Calculated properties

Calculations on Mg2PbO4 [P4_122, No. 91] with r2SCAN meta-GGA yield an average volume per atom of 12 Å³/atom.
Calculations on the (10-10) facet of BeZnMgTe3 [P3_1, No. 144] with r²SCAN+rVV10 yield a surface energy of 0.4 J/m².
With r2SCAN meta-GGA, we obtain for Hf3Sc3Mg2N8 [C2/m, No. 12] a ρ_calc of 7.63 g/cc, an energy above the lowest-energy combination of other phases of 16 meV/atom, a cohesive energy per atom of 6.47 eV/atom and a D(EF) of 0.11 per eV per atom.
Calculations on La2GeTe [R-3m, No. 166] with r2SCAN meta-GGA yield a bulk modulus B0 of 55 GPa.
Calculations on GaSi3C3N [R3m, No. 160] with the try's gap plus its shift to 300 K, by r²SCAN's harmonic phonons, and in part a learned potential's expansion of a structure that it relaxed and DFT didn't yield an Eg (300 K, r2SCAN phonons) of 1.76 eV.
Calculations on PtRhAs [P-62m, No. 189] with r2SCAN meta-GGA yield a modulus of rigidity of 37 GPa and a Young's modulus (Y) of 103 GPa.
With r²SCAN+U+rVV10, we obtain for Al2CoO4 [P4_122, No. 91] a modulus of rigidity of 115 GPa and a Young's modulus (Y) of 295 GPa. As measured, Al2CoO4 (Fd-3m) has a Young's modulus of 285 GPa (ceramic, 298 K, extrapolated to zero porosity).
With r²SCAN+rVV10, we obtain for AlBeZnAgTe4 [I-4, No. 82] a formation enthalpy of -0.4 eV/atom.
With HSE06 hybrid DFT, we obtain for Cs8(NO2)(N3)7 [Pc] a computed direct band gap of 4.27 eV and a computed band-gap energy (incl. SOC) of 4.27 eV.
With derived from HSE06, and from a hydrogen-like model (on r²SCAN's band mass), and from the study of a defect (r²SCAN, against HSE06's band edges), we obtain for Ga replacing Sn (Ga(Sn)) in SnBeAsP [Cc, No. 9] a formation energy of the ionized Ga dopant with the Fermi level at the valence band maximum of 0.75 eV.
Calculations on GeSiAs [C2/m, No. 12] with r²SCAN+rVV10 yield a magnetization M of 0.0 Bohr magnetons per atom.
With r2SCAN meta-GGA, we obtain for Sn5MgCa4F30 [P-1, No. 2] an electron DOS mass of 0.75 m₀, a density of states effective mass of holes mdh of 20.54 m₀, a smallest splitting between the lowest and next conduction bands near the conduction band minimum of 0.88 eV, a lightest principal electron mass of 0.74 m₀, a m*e along the heaviest axis of 0.78 m₀ and a magnitude of the exchange splitting of the conduction band edge of 0.00 eV.